Calculated properties

| Crystal | System | Theory | Remark | Ea,app (from the gas-phase reactant) [eV] |
|---|---|---|---|---|
| the reaction Ru(cymene)(chd)* → Ru(cyclo[C(C(CH3)2)CHCHC(CH3)CHCH])(chd)* + H* on Ru(0001) precovered with 5.7 CO per nm² | 1.59 nm² cell, chd: 1,3-cyclohexadiene, cymene: p-cymene | RPBE//rev-vdW-DF2 | any barrier to entering the layer is left out | 2.79 |
| elementary step MoOCl4* → MoCl4* + O* on CO-covered Mo(321) with 7.2 preadsorbed CO per nm² | in-plane cell area 1.11 nm² | rev-vdW-DF2 | this method missed its lab check on clean surfaces' barriers; the saddle has no imaginary mode on a rigid slab; the layer rearranges into a higher form than its reference, and a lower one may exist; any barrier to entering the layer is left out; further bonds break past the saddle | -4.33 |